atomic Br adsorbed on Si(100)-(2×1), with one H on each dimer atom, coverage 0.85 per nm² by ωB97M-V//r2SCAN+rVV10 (remark: not checked against measurements; a bond of the surface opens) → energy of adsorption, negative when adsorption is favorable -1.24 eV, adsorption energy relative to ½ Br<sub>2</sub> -0.23 eV
(0001)-oriented β-Si<sub>3</sub>N<sub>4</sub> with surface concentrations of 6.0 × 10¹⁴ NH<sub>2</sub>/cm² and 6.0 × 10¹⁴ NH/cm², Cl atom (bonded to Sn; accepting 2 H bonds from N; one of 4 alike) of intact adsorbed SnCl4, coverage 0.67 per nm² by r2SCAN ΔSCF on r2SCAN+rVV10 geometries (remark: its lab check passed, but had no case like this) → E<sub>B</sub>(Cl 2p3/2) (adsorbate-free surface E<sub>vac</sub> = 0, calibrated to one experimental line) 202.75 eV
SrTiO<sub>3</sub>/LaScO<sub>3</sub> superlattice (perovskite structure, (110) orientation), 1 and 1 cation planes in turn, stress-free, space group P21, pseudocubic axes a ≤ b by r2SCAN+rVV10 (remark: not checked against measurements; omits the quantum motion that keeps real SrTiO3 non-polar) → average polar displacement of Ti along a 0.000 angstrom, average Ti polar off-centering along b 0.000 angstrom, average polar displacement of Ti along c 0.118 angstrom
solid C8H18Ge2 (SMILES [CH3][Ge]([CH3])([CH3])[C]#[C][Ge]([CH3])([CH3])[CH3]), molecular crystal, space group P21/c, 2 formula units per primitive cell, hypothetical packing copied from the Si analogue by r2SCAN-D4//rev-vdW-DF2 (remark: the same calculation in rev-vdW-DF2 missed its lab check on differences between like compounds) → static sublimation energy without vibrational contributions 76.0 kJ/mol, ΔH<sub>sub</sub>(298 K) 69.5 kJ/mol, D4 dispersion contribution to the static sublimation energy 49.5 kJ/mol